{"formula": "β-Ga₂O₃(010), hydroxylated, terminal OH 5.8 nm⁻², bridging OH 5.8 nm⁻²", "case": "reaction O-H* + AlCl3 → O-AlCl2* + HCl (first ligand exchange), 1.37 nm² simulation cell", "xc": "rev-vdW-DF2//r2SCAN+rVV10", "remark": "r2SCAN+rVV10 missed its lab check on barriers; a lower path may exist; the path ends above the lowest product, and the step's own rise may be far lower; the saddle may be that of another motion", "overall barrier (largest rise from any state to a later one, desorption included) [eV]": 1.37}
{"formula": "a-SiO₂ surface at a coverage of 4.1 OH/nm²", "case": "band of the Si-O stretch of OH bonded to Si (2 modes per cell) at the reacting site after the step O-H* + Si(nPr)(OMe)3 → O-Si(nPr)(OMe)2* + MeOH, slab model with a cell area of 1.5 nm²", "xc": "rev-vdW-DF2", "remark": "one small patch, and a learned potential made the glass; the product may have lower forms", "mean length of the stretching bonds [Å]": 1.627}
{"formula": "single Au adatom on monolayer h-BN under 1.5% of biaxial tension", "xc": "r2SCAN+rVV10", "distance to the nearest B atom (at the easiest hop's saddle) [Å]": 2.44, "height above the clean surface's outermost atom (at the easiest hop's saddle) [Å]": 2.49, "Bader charge (at the easiest hop's saddle) [e]": -0.06, "magnitude of its Hirshfeld spin moment (at the easiest hop's saddle) [μB]": 0.80}
{"formula": "monoclinic hafnium oxide", "sg": "P2₁/c", "case": "W_Hf-Sn_Hf pair, charge +1, spin 1/2, about C1 symmetry, nucleus: W with 7 O at 1.93 to 2.21 Å, part of the defect and with the most spin", "xc": "DD-PBE0 on HSE06 geometries", "remark": "transition-metal guests' couplings missed their lab check; much of the isotropic part may be the PAW potential's error; the PAW potential made test molecules' isotropic parts too large; the orbital term is left out, and may be large; the isotropic part lacks core polarization", "isotropic ¹⁸³W hyperfine coupling a [MHz]": -198}